DFT results

Compound; Space group; Case; Method; Remark; Result
ordered GaSb0.5As0.5; #65; -; DFT-HSE06; doubtful: it includes the strain energy of another functional's geometry; energy of mixing ΔE_mix (reference states: GaAs and GaSb, both in space group P42/mnm) 19.89 meV atom⁻¹
ZrPdSi; P31m; Ga substituting for Si (next to 6 Pd and 3 Zr), 1 in 9; DFT-HSE06; -; substitution energy E_sub 0.57 eV